Simulation summary

TaCu5Zn4 [P4/mmm] | r²SCAN | bulk modulus 146 GPa
CrSi [P4/nmm] | r²SCAN | interband ε2 (3 eV) 15 | interband ε2 (5 eV) 20
NH4BC4N4 [I41/a] | r2SCAN+rVV10 | field gradient Vzz (B) 0.00 ×10²¹ V/m²
Rb2ScInO4 [P-3m1] | r²SCAN | volume 15 Å³/atom
Mg2CoIrGe2 [Ibam] | r²SCAN | resistivity times mean free path along worst axis 25.7 ×10⁻¹⁶ Ω m²
Mg3Pd6Pt [P21/m] | r²SCAN | formation energy -0.5 eV/atom
Li4Sm3DyTe8 [R-3m] | r2SCAN+rVV10 (remark: 4f levels left out) | theoretical band gap 1.1 eV
YAg(IO3)4 [Cc] | r2SCAN+rVV10 | nearest neighbours (I–O) 1.80 Å | nearest neighbours (Y–O) 2.28 Å | nearest neighbours (Ag–O) 2.31 Å
Gd(OH)2Br [P21/m] | r2SCAN+rVV10 | mean spins with what they induce (Gd) 7 μB
Na2SnSe3 [C2/m] | r2SCAN+rVV10 | formation energy -0.9 eV/atom
Ta2Mo [Cmcm] | r²SCAN | states at the Fermi level 0.76 per eV per atom
HfFe3Ge2 [P63/mmc] | r²SCAN (remark: metallic, and in good metals electrons carry most of the heat) | bulk over shear modulus 2.49 | longitudinal sound speed 4.73 km/s | transverse sound speed 2.42 km/s | mean sound speed 2.71 km/s | Debye temperature 332 K | minimum lattice thermal conductivity 0.90 W/(m K)